Relaxed structures from a DFT study of interstitial O near the interface of Al2O3 on 4H-SiC(0001)

They can include metastable forms and reference structures, such as a clean host or a free molecule. Learned potentials proposed many of the starting structures, and made any amorphous part.

A periodic cell (Al100C150H8O163Si150, charge -2), relaxed in HSE06:
571
Lattice="10.6706 11.0892 0 -11.5242 11.0892 0 0.2194 0.2714 24.2736" pbc="T T T"
C 5.565 9.634 0.147
C -3.355 11.867 0.123
C 7.742 11.878 0.127
C -7.252 15.499 0.15
C -0.78 3.072 0.232
C -3.791 3.737 0.221
C -4.619 6.644 0.233
C 3.417 7.504 0.232
C 0.426 8.197 0.211
C -5.52 9.614 0.187
C -1.205 14.16 0.226
C -4.218 14.805 0.187
C 3.849 15.519 0.183
C -5.044 17.732 0.222
C 0.01 19.282 0.225
C -2.833 19.995 0.207
C 0.053 0.085 0.285
C -7.675 7.505 0.284
C -2.426 8.898 0.253
C -8.517 10.468 0.281
C 2.581 10.465 0.273
C -0.378 11.167 0.292
C -6.357 12.593 0.321
C 4.737 12.603 0.32
C 2.204 2.325 0.375
C 1.284 5.224 0.374
C -1.644 5.966 0.435
C 1.781 13.413 0.378
C 0.863 16.313 0.371
C -2.048 17.061 0.388
Si 4.707 6.173 0.739
Si -2.498 2.508 0.803
Si -6.367 6.182 0.777
Si -4.211 8.39 0.799
Si 6.899 8.417 0.753
Si -5.049 11.345 0.814
Si 6.044 11.342 0.808
Si -2.929 13.596 0.796
Si 0.454 1.829 0.895
Si -3.372 5.437 0.913
Si 1.703 7.005 0.872
Si -7.185 9.199 0.911
Si 3.921 9.187 0.905
Si -10.231 9.889 0.893
Si 0.87 9.888 0.891
Si -2.104 10.667 0.86
Si 8.998 10.666 0.854
Si 0.024 12.918 0.889
Si 5.173 14.349 0.854
Si -5.921 14.352 0.859
Si -3.774 16.509 0.873
Si 1.271 18.091 0.884
Si 2.638 4.043 1.007
Si -1.19 7.688 0.995
Si 3.057 12.145 0.991
Si -8.039 12.153 0.992
Si 2.203 15.132 1.01
Si -1.628 18.775 1.007
Si -0.394 4.729 1.065
Si -0.823 15.824 1.06
C 4.592 6.181 2.589
C 6.954 8.569 2.59
C -2.502 2.517 2.731
C -6.367 6.219 2.712
C -4.2 8.429 2.717
C -5.06 11.375 2.73
C 6.029 11.405 2.725
C -2.919 13.566 2.725
C -3.686 16.444 2.692
C 0.488 1.797 2.785
C -3.372 5.463 2.796
C 1.715 6.967 2.776
C -1.231 7.696 2.848
C -7.213 9.197 2.783
C 3.893 9.188 2.771
C -10.188 9.917 2.781
C 0.909 9.914 2.78
C -2.078 10.645 2.757
C 9.043 10.682 2.751
C -8.056 12.14 2.834
C 3.043 12.139 2.833
C 0.063 12.879 2.781
C -5.92 14.367 2.754
C 5.172 14.359 2.756
C 1.32 18.046 2.785
C -1.664 18.782 2.849
C 2.596 3.998 2.851
C -0.387 4.732 2.893
C 2.198 15.103 2.853
C -0.778 15.813 2.887
Si 7.324 10.183 3.341
Si -1.224 1.297 3.394
Si -2.105 4.225 3.436
Si -5.086 4.991 3.391
Si 3.016 5.745 3.384
Si -2.946 7.197 3.41
Si -5.919 7.942 3.36
Si 5.266 7.859 3.359
Si -8.919 8.683 3.413
Si 2.203 8.682 3.407
Si -0.8 9.428 3.419
Si -3.787 10.155 3.378
Si -6.758 10.906 3.414
Si 4.341 10.88 3.408
Si -9.771 11.638 3.42
Si 1.328 11.635 3.418
Si -1.658 12.369 3.393
Si -4.645 13.126 3.362
Si 6.458 13.115 3.365
Si -7.595 13.884 3.433
Si 3.486 13.866 3.437
Si -2.502 15.283 3.407
Si -5.474 16.199 3.394
Si 2.614 16.841 3.42
Si -3.489 18.248 3.413
Si -1.239 20.505 3.416
Si 0.908 3.497 3.464
Si 0.049 6.474 3.463
Si 0.491 14.589 3.462
Si -0.39 17.567 3.461
O 6.431 6.724 3.87
C -1.227 1.296 5.297
C 0.91 3.502 5.34
C -2.093 4.238 5.322
C -5.078 4.991 5.29
C 3.039 5.736 5.296
C 0.053 6.466 5.34
C -2.943 7.202 5.302
C -5.922 7.941 5.272
C 5.116 8.001 5.329
C -8.909 8.681 5.308
C 2.175 8.688 5.309
C -0.805 9.431 5.308
C -3.79 10.15 5.28
C 7.311 10.161 5.262
C -6.773 10.898 5.303
C 4.317 10.912 5.303
C -9.766 11.638 5.311
C 1.329 11.639 5.309
C -1.655 12.378 5.296
C -4.642 13.099 5.279
C 6.453 13.115 5.276
C -7.627 13.851 5.323
C 3.474 13.865 5.321
C 0.488 14.59 5.338
C -2.511 15.319 5.308
C -5.519 16.012 5.339
C 2.621 16.825 5.313
C -0.359 17.554 5.342
C -3.303 18.31 5.349
C -1.218 20.526 5.31
Si 0.479 1.777 5.935
Si 2.626 4.011 5.929
Si -0.377 4.736 5.942
Si -3.369 5.479 5.922
Si -6.346 6.224 5.924
Si 4.759 6.231 5.914
Si 1.77 6.959 5.936
Si -1.232 7.703 5.927
Si -4.221 8.434 5.916
Si 6.871 8.428 5.907
Si -7.201 9.174 5.92
Si 0.904 9.912 5.929
Si -2.089 10.658 5.916
Si 9.007 10.653 5.908
Si -5.065 11.386 5.911
Si 6.032 11.38 5.902
Si -8.058 12.132 5.923
Si 3.041 12.134 5.922
Si 0.051 12.866 5.934
Si -2.948 13.608 5.918
Si 8.152 13.602 5.923
Si -5.916 14.331 5.942
Si 5.186 14.352 5.917
Si 2.193 15.096 5.936
Si -0.81 15.826 5.937
Si -3.801 16.573 5.914
Si 1.338 18.047 5.944
Si -1.639 18.799 5.949
Si 0.481 21.003 5.929
Si 3.875 9.195 5.95
C 0.484 1.774 7.822
C 2.62 4.002 7.823
C -0.377 4.735 7.827
C -3.359 5.486 7.806
C 4.746 6.224 7.823
C 1.762 6.951 7.828
C -1.232 7.707 7.806
C -4.224 8.434 7.807
C 6.874 8.442 7.814
C -7.205 9.174 7.82
C 3.875 9.191 7.848
C 0.907 9.908 7.819
C -2.092 10.659 7.805
C 9.009 10.659 7.803
C -5.077 11.38 7.802
C 6.02 11.385 7.797
C -8.057 12.13 7.812
C 3.037 12.137 7.811
C 0.055 12.866 7.821
C -2.951 13.605 7.815
C 8.148 13.606 7.815
C -5.913 14.34 7.833
C 5.188 14.358 7.808
C 2.192 15.094 7.824
C -0.803 15.825 7.827
C -3.782 16.572 7.813
C 4.326 17.313 7.815
C 1.339 18.04 7.832
C -1.64 18.801 7.83
C 0.488 20.994 7.819
Si -0.811 3.001 8.431
Si -1.654 5.987 8.44
Si 0.478 8.179 8.447
Si -2.519 8.932 8.435
Si 8.579 8.93 8.437
Si -0.375 11.133 8.431
Si -3.384 11.88 8.435
Si 7.714 11.875 8.433
Si -6.346 12.623 8.433
Si 4.752 12.627 8.419
Si -9.327 13.366 8.443
Si 1.766 13.368 8.444
Si -1.242 14.093 8.431
Si -7.191 15.585 8.438
Si 3.904 15.585 8.436
Si -2.083 17.079 8.443
Si -5.062 17.799 8.447
Si -0.8 22.219 8.43
Si 1.336 5.225 8.455
Si -4.634 6.709 8.451
Si 3.468 7.453 8.455
Si -5.499 9.661 8.457
Si 5.596 9.662 8.459
Si -8.485 10.414 8.451
Si 2.605 10.421 8.463
Si -4.21 14.867 8.454
Si 6.89 14.865 8.451
Si 0.904 16.315 8.456
Si 3.042 18.539 8.453
Si 0.056 19.269 8.46
C -0.825 2.987 10.313
C -1.638 6.004 10.314
C -4.628 6.704 10.338
C 0.484 8.167 10.345
C -2.525 8.939 10.314
C 8.574 8.94 10.32
C -0.372 11.12 10.316
C -3.408 11.872 10.335
C 7.691 11.873 10.334
C -6.347 12.636 10.305
C 4.75 12.644 10.295
C -1.254 14.078 10.314
C -7.193 15.577 10.338
C 3.905 15.579 10.332
C -2.063 17.094 10.319
C -5.056 17.794 10.342
C -0.795 22.206 10.316
C 1.33 5.207 10.366
C 3.455 7.447 10.358
C -5.511 9.653 10.366
C 5.585 9.658 10.372
C -8.485 10.427 10.36
C 2.604 10.434 10.37
C -9.324 13.371 10.358
C 1.771 13.375 10.358
C -4.198 14.888 10.376
C 6.9 14.89 10.368
C 0.903 16.297 10.366
C 3.032 18.533 10.353
C 0.064 19.256 10.355
Si 0.476 1.762 10.894
Si 2.63 4.006 10.943
Si -0.407 4.726 10.935
Si 4.765 6.222 10.941
Si -2.101 10.659 10.9
Si 8.999 10.657 10.9
Si 0.046 12.854 10.895
Si -2.97 13.593 10.894
Si 8.13 13.592 10.891
Si -5.898 14.356 10.915
Si 5.2 14.358 10.911
Si 2.202 15.097 10.941
Si -0.835 15.817 10.938
Si 4.34 17.31 10.938
Si -3.307 5.545 11.029
Si 1.754 6.923 10.965
Si -1.239 7.726 10.954
Si -4.221 8.421 10.992
Si 6.876 8.422 10.995
Si -7.22 9.167 10.955
Si 3.875 9.17 10.956
Si 0.903 9.886 10.951
Si -5.122 11.381 10.98
Si 5.976 11.385 10.976
Si -8.033 12.157 10.96
Si 3.062 12.163 10.959
Si -3.734 16.634 11.031
Si 1.329 18.011 10.966
Si -1.664 18.816 10.957
Si 0.482 20.974 10.953
H 0.497 1.716 12.37
H 4.732 6.193 12.433
H 0.069 12.805 12.37
H 4.311 17.281 12.43
O -0.523 4.66 12.518
O -2.025 10.737 12.536
O 9.076 10.739 12.537
O -0.942 15.747 12.521
O 2.786 4.022 12.629
O 1.832 6.878 12.631
O -1.351 7.903 12.61
O -4.184 8.284 12.591
O 6.914 8.284 12.595
O -7.347 9.258 12.609
O 3.747 9.265 12.611
O 0.878 9.686 12.598
O -5.349 11.428 12.611
O 5.747 11.445 12.609
O -7.888 12.253 12.64
O 3.211 12.263 12.639
O -3.087 13.527 12.56
O 8.012 13.534 12.557
O -5.903 14.284 12.592
O 5.197 14.29 12.587
O 2.364 15.116 12.625
O 1.413 17.964 12.632
O -1.774 18.993 12.614
O 0.462 20.782 12.6
O -3.094 5.712 12.659
O -3.514 16.797 12.665
Al -2.981 7.428 13.547
Al -6.856 10.833 13.47
Al 4.24 10.838 13.468
Al -7.487 14.009 13.547
Al 3.614 14.015 13.543
Al -3.406 18.517 13.549
Al -1.736 4.097 13.654
Al 2.01 8.495 13.667
Al -0.94 9.444 13.679
Al -1.967 12.14 13.739
Al 9.134 12.136 13.741
Al 6.483 13.454 13.743
Al -2.165 15.195 13.653
Al 1.587 19.584 13.668
Al -1.366 20.531 13.682
Al -4.615 13.458 13.751
Al 2.553 5.424 13.926
Al 2.124 16.514 13.926
O -0.771 2.615 14.133
O -1.202 13.708 14.133
O -0.637 11.121 14.411
O 10.463 11.119 14.414
O -3.354 3.775 14.582
O -2.399 8.904 14.612
O -8.379 10.139 14.596
O 2.713 10.143 14.598
O -3.57 12.121 14.602
O 7.529 12.122 14.598
O -6.382 13.056 14.639
O 4.718 13.062 14.636
O -3.781 14.866 14.586
O -2.826 19.996 14.614
O 3.935 4.4 14.729
O 2.871 7.087 14.724
O 3.509 15.492 14.725
O 2.447 18.175 14.725
O 0.475 8.795 14.777
O 0.051 19.881 14.775
Al -10.021 11.028 14.872
Al 1.071 11.031 14.876
O -9.515 12.743 14.893
O 1.577 12.745 14.896
O 1.268 4.544 14.955
O -1.324 5.214 15.05
O 0.841 15.633 14.957
O -1.751 16.307 15.049
Al 0.703 2.792 15.056
O -5.958 10.482 15.141
O 5.136 10.489 15.139
Al 0.27 13.883 15.058
O -3.461 6.819 15.234
O -3.887 17.91 15.234
Al -3.13 5.139 15.717
Al -3.557 16.232 15.72
Al -4.419 11.191 15.78
Al 6.679 11.193 15.776
Al 0.145 5.483 15.977
Al -0.284 16.573 15.978
Al -7.284 9.621 16.064
Al 3.81 9.624 16.064
Al -2.949 8.384 16.216
Al -6.788 12.467 16.241
Al 4.31 12.469 16.237
Al -3.378 19.477 16.217
Al -7.088 15.48 16.418
Al 4.011 15.481 16.413
Al 2.832 7.168 16.481
Al 2.406 18.255 16.481
O -0.145 2.398 16.637
O 0.965 6.897 16.609
Al 0.366 8.624 16.605
O -10.524 10.67 16.624
O 0.567 10.676 16.627
O -0.58 13.489 16.638
O 0.54 17.983 16.61
Al -0.061 19.711 16.604
O -6.575 8.01 16.824
O 4.518 8.014 16.822
O -8.793 8.884 16.843
O 2.301 8.889 16.848
O -5.304 15.464 16.762
O 5.796 15.465 16.76
O -3.738 10.015 16.89
O 7.36 10.021 16.885
O -5.13 12.478 16.893
O 5.968 12.479 16.891
O -7.634 11.124 17.024
O 3.46 11.13 17.022
O -7.484 13.861 17.134
O 3.614 13.864 17.13
O -1.4 8.457 17.155
O -1.826 19.546 17.155
O -2.208 5.077 17.315
O 3.244 5.537 17.263
O -2.631 16.173 17.316
O 2.82 16.625 17.261
Al 0.227 0.948 17.559
O 0.348 4.71 17.635
Al -0.204 12.043 17.566
O -0.078 15.796 17.635
O -3.814 7.448 17.708
Al -4.686 14.04 17.705
Al 6.415 14.04 17.701
O -4.247 18.543 17.703
Al -1.06 3.575 17.755
Al -1.492 14.669 17.758
Al -9.185 10.438 17.857
Al 1.909 10.45 17.854
O -3.002 13.734 18.096
O 8.098 13.731 18.092
Al -5.475 7.784 18.205
Al 5.617 7.788 18.208
Al 1.878 5.168 18.421
Al -2.463 6.484 18.361
O -9.686 12.181 18.375
O 1.408 12.194 18.374
Al 1.452 16.255 18.416
Al -2.887 17.589 18.358
O -1.453 11.234 18.537
O 9.636 11.239 18.52
O 0.574 9.06 18.62
Al -8.255 13.195 18.577
Al 2.844 13.202 18.574
O 0.154 20.15 18.615
Al -3.972 10.311 18.679
Al 7.122 10.318 18.674
O -5.555 9.483 18.887
O 5.536 9.496 18.871
Al -1.202 9.069 18.988
Al -1.626 20.177 18.991
O -0.467 2.622 19.233
O 2.368 3.55 19.201
O -0.896 13.71 19.235
O 1.943 14.642 19.203
O -8.401 9.985 19.347
O 2.681 10.013 19.349
O -1.283 7.238 19.424
Al -2.386 12.552 19.401
Al 8.717 12.554 19.401
O -5.377 14.559 19.365
O 5.728 14.556 19.364
O -1.706 18.336 19.425
O -5.743 6.466 19.52
O 5.347 6.472 19.518
O -4.151 11.896 19.532
O 6.942 11.906 19.539
O -6.927 12.273 19.474
O 4.17 12.284 19.472
O -2.912 9.297 19.611
O 8.174 9.295 19.599
O 1.687 6.432 19.686
Al -6.793 10.465 19.679
Al 4.298 10.471 19.666
O 1.268 17.516 19.682
O -2.971 5.516 19.763
Al 1.776 8.423 19.836
O -3.403 16.618 19.754
Al 1.342 19.509 19.847
Al -5.06 16.222 19.948
Al -4.627 5.122 19.954
Al 1.004 2.839 20.124
Al 0.577 13.928 20.124
Al 5.478 13.146 20.463
Al -5.636 13.155 20.467
O -7.738 8.119 20.627
O 3.383 8.142 20.58
Al -1.672 6.29 20.931
O -0.899 9.707 20.948
Al -2.103 17.384 20.926
O -1.324 20.828 20.884
O -10.011 12.455 21.037
Al -6.677 6.891 21.073
Al 4.413 6.905 21.084
O 1.081 12.459 21.051
O 0.673 4.18 21.199
O -1.919 12.248 21.202
O 9.185 12.261 21.203
O 0.25 15.266 21.202
Al 1.502 5.81 21.438
Al -2.583 9.188 21.416
Al 8.535 9.196 21.4
O -6.594 10.312 21.439
O 4.509 10.335 21.424
Al 1.083 16.89 21.432
O 1.361 9.084 21.515
Al -0.383 11.355 21.503
Al 10.719 11.353 21.499
O 0.925 20.182 21.532
O 3.412 5.468 21.599
O -7.129 13.634 21.603
O 3.984 13.644 21.607
O 2.999 16.552 21.605
O -0.08 6.844 21.736
O -2.824 7.399 21.712
O -0.493 17.927 21.728
O -3.24 18.501 21.714
O -4.65 5.147 21.786
O 5.729 7.885 21.85
O -4.332 13.423 21.775
O 6.772 13.431 21.789
O -5.076 16.244 21.773
O -5.373 7.872 21.862
O -1.852 4.695 22.018
Al 3.022 9.343 22.034
O -3.839 10.356 21.965
O 7.28 10.361 21.958
O -2.28 15.785 21.998
Al -8.081 9.325 22.059
Al -8.566 12.523 22.148
Al 2.548 12.531 22.141
Al -3.278 12.031 22.387
Al 7.83 12.033 22.39
Al -3.441 3.955 22.531
Al -0.003 8.521 22.545
Al -5.352 9.592 22.5
Al 5.754 9.607 22.478
Al -3.875 15.046 22.514
Al -4.214 6.784 22.581
Al -7.598 15.145 22.623
Al 3.51 15.15 22.634
Al -4.638 17.884 22.579
Al -0.407 19.576 22.574
Al -0.258 4.214 22.752
Al -0.694 15.319 22.751
O -8.339 10.953 23.049
O 2.75 10.962 23.037
O -7.571 8.046 23.143
O 3.494 8.037 23.093
O -1.741 9.139 23.125
O -11.113 11.481 23.144
O -2.106 20.258 23.087
O 2.588 2.809 23.189
O 1.223 5.263 23.231
O -0.049 11.426 23.15
O 2.182 13.904 23.194
O 0.809 16.354 23.228
H -6.164 12.857 23.501
H 4.927 12.871 23.501
H -1.372 6.284 23.621
H -1.728 17.406 23.58
